Calculations on Ni5La2B4 (C2/m, monoclinic) (crystal structure from r²SCAN, cell edges b, c, a in order of increasing length) with DFT-PBEsol yield a resistivity × mean free path (constant MFP, based on direction-averaged conductivity) of 19.8 ×10⁻¹⁶ Ω m².
With r2SCAN with spin–orbit coupling, we obtain for Be2Hf (P6/mmm, hexagonal) (r2SCAN-relaxed structure) (remark: the lattice has imaginary phonons at 295 K in one or more functionals) a ρ₀λ product along a (constant mean free path approximation) of 10.7 ×10⁻¹⁶ Ω m², a c-axis ρ₀λ figure of merit in the constant-mean-free-path approximation of 7.00 ×10⁻¹⁶ Ω m² and a resistivity × mean free path (constant MFP, based on direction-averaged conductivity) of 9.10 ×10⁻¹⁶ Ω m².